r²SCAN with HSE06's shift run on non-crystalline Zr0.7Si0.2Al0.1O1.671N0.186 (remark: a learned potential made the glass) finished: theoretical Tauc gap = 4.10 eV, refractive index at 633 nm = 2.094
r²SCAN with HSE06's shift run on amorphous Hf42Al25La21Zr12 oxide (remark: a learned potential made the glass) finished: theoretical Tauc gap = 5.55 eV, refractive index at 633 nm = 2.003